First-principles data

Formula, Symmetry, Case, Method, Remark, Isotropic ²⁹Si hyperfine coupling a [MHz], Axial ²⁹Si hyperfine coupling b (A∥ = a + 2b) [MHz]
Si (silicon), -, "substitutional B atom next to a substitutional Au atom, charge 0, spin 1, about C1 symmetry, nucleus: Si with 4 Si at 2.35 to 2.36 Å, 6.82 Å from the atom with the most spin", PBEsol on HSE06 geometries, the ground state is unsure; the isotropic part lacks core polarization, -11.9, -2.22
β-silicon nitride, P63/m, "H interstitial defect next to a Si-on-N antisite, charge -1, spin 1/2, on the N site with 3 Si at a mean 1.74 Å, about C1 symmetry, nucleus: Si with 4 N at 1.70 to 1.74 Å, 4.05 Å from the atom with the most spin", DD-PBE0 on HSE06 geometries, this charge is never the stable one; the isotropic part lacks core polarization, -17.5, -0.81
low quartz (silica), -, "Sc-for-Si substitution, charge 0, spin 1/2, about C1 symmetry, nucleus: Si with 4 O at 1.59 to 1.67 Å, 1.67 Å from the atom with the most spin", PBEsol on HSE06 geometries, "HSE06, which gave the structure, may spread the hole too far; the isotropic part lacks core polarization", 24.1, -0.65
4H-SiC, P63mc, "F on C's site next to N on C's site, 4H polytype, charge -1, spin 1/2, on the hexagonal site of C and the quasi-cubic site of C, about C1 symmetry, nucleus: Si with 3 C at 1.89 to 1.94 Å, 2.97 Å from the atom with the most spin", HSE06, the isotropic part lacks core polarization, -282, -19.5
sinoite (disilicon dinitride oxide), -, "vacant O site next to a C-for-N substitution, charge 0, spin 1/2, about C1 symmetry, nucleus: Si with 1 O at 1.63 Å, 2 N at 1.72 Å and 1 C at 1.82 Å, 1.82 Å from the atom with the most spin", DD-PBE0 on HSE06 geometries, the isotropic part lacks core polarization, 37.8, 0.94
zinc-blende SiGe, -, "vacant Si site next to a C-for-Si substitution, an ordered alloy, charge +1, spin 1/2, about Cs symmetry, nucleus: Si with 4 Ge at 2.39 to 2.47 Å, 2.47 Å from the atom with the most spin, mean of 2 alike", PBEsol on HSE06 geometries, sensitive to the k-mesh; the isotropic part lacks core polarization, -12.5, -2.73